DFT results

Q: What does DFT-PBEsol give for the band of the C-H stretch of CH bonded to two C and Pt (4 modes per cell) at the reacting site after the step Pt(MeCp)Me3 → C9H15Pt* + H* (Pt(MeCp)Me3 dissociates at a C-H bond of the ring's methyl) on Ru(0001) covered by a quarter monolayer of hcp-hollow O in a (2×2) structure (A_cell = 1.0 nm²) (remark: not checked against measurements; the product may have lower forms)?
A: The infrared intensity I⊥ (per cell, field perpendicular to the surface plane) is 0.3 km/mol.

Task: estimate the r2SCAN+rVV10 result for the band of the Hf-Cl stretch of Cl bonded to Hf (mixed with the motion of the slab's own bonds; 3 modes per cell) at the reacting site after the step Al-O-H* + HfCl4 → Al-O-HfCl3* + HCl (earlier: AlMe3 monomer binds at O-H and loses Me as CH4, then H2O replaces the grafted group's Me with OH, releasing CH4 (twice)) on (101)-oriented alpha-cristobalite SiO2 with 4.9 Q3 Si-OH surface sites per nm² (A_cell = 1.6 nm²) (remark: not checked against measurements; the product may have lower forms; less sure, as it couples to atoms that were held).
Answer: infrared intensity I⊥ (per cell, field perpendicular to the surface plane) 36 km/mol

Q: What does DFT-PBEsol give for the band of the symmetric Hf-O stretch of O bonded to two Hf (one mode per cell) at the reacting site after the step HfCl3* → HfCl2* + Cl* (earlier: HfCl4 dissociates at its bond to Cl) on bare m-HfO2(-111) (A_cell = 1.3 nm²) (remark: not checked against measurements; the product may have lower forms)?
A: The infrared intensity I⊥ (per cell, field perpendicular to the surface plane) is 12 km/mol.

Task: estimate the rev-vdW-DF2 result for the band of the symmetric Si-C stretch of CH3 bonded to Si and W (one mode per cell) at the reacting site after the step SiMe3(NMe2) → SiMe3* + NMe2* on bare W(110) (1.1 nm² cell) (remark: not checked against measurements; the product may have lower forms).
Answer: infrared intensity I⊥ (per cell, field perpendicular to the surface plane) 2.5 km/mol

Q: What does DFT-PBEsol give for the band of the twist of NH2 bonded to Hf and Si (mixed with the N-N stretch of NH2 bonded to Hf and N; wag of NH2 bonded to Hf and N; the higher in wavenumber of 2 such; 2 modes per cell) at the reacting site after the step N-HfCl3* + N2H4 → N-HfCl2(NHNH2)* + HCl (earlier: HfCl4 binds at N-H and loses Cl as HCl) on β-Si3N4(0001) with 6.0 NH2/nm² and 6.0 NH/nm² (A_cell = 1.5 nm²) (remark: not checked against measurements; the product may have lower forms)?
A: The infrared intensity I⊥ (per cell, field perpendicular to the surface plane) is 2.3 km/mol.

Task: estimate the DFT-PBEsol result for the band of the symmetric N-H stretch of NH2 bonded to Si (one mode per cell) at the reacting site after the step NH3(g) → NH2* + H* (at two bonded surface atoms (bare Si and bare Si)) on otherwise H-covered Si(110) (1.3 nm² cell) (remark: not checked against measurements; the product may have lower forms).
Answer: infrared intensity I⊥ (per cell, field perpendicular to the surface plane) 0.7 km/mol

Task: estimate the r2SCAN+rVV10 result for the band of the antisymmetric C-H stretch of CH3 bonded to C (4 modes per cell) at the reacting site before the step O-AlMe(OiPr)* + H2O → O-Al(OH)(OiPr)* + CH4 (earlier: AlMe2(OiPr) monomer binds at O-H and loses Me as CH4) on amorphous InGaZnO4 with 6.9 OH per nm² (1.2 nm² cell) (remark: not checked against measurements; one small patch, and a learned potential made the glass).
Answer: infrared intensity I⊥ (per cell, field perpendicular to the surface plane) 11 km/mol

Task: estimate the DFT-PBEsol result for the band of the bend of NH bonded to three Al (the lower in wavenumber of 2 such; 3 modes per cell) at the reacting site before the step O-H* + MoO2Cl2 → O-MoO2Cl* + HCl on AlN(10-10) with OH and H coadsorbed one per site on all first-layer Al and N atoms respectively (A_cell = 0.9 nm²) (remark: not checked against measurements; rough, from few k-points).
Answer: IIR per cell (in-plane, x + y) 930 km/mol

Q: What does r2SCAN+rVV10 give for the band of the antisymmetric Si-C stretch of CH3 bonded to Si (mixed with the rock of CH3 bonded to Si; one mode per cell) at the reacting site after the step SiMe3(NMe2) → SiMe3* + NMe2* on bare InP(110) (1.5 nm² cell) (remark: not checked against measurements; the product may have lower forms)?
A: The infrared intensity I⊥ (per cell, field perpendicular to the surface plane) is 0.9 km/mol.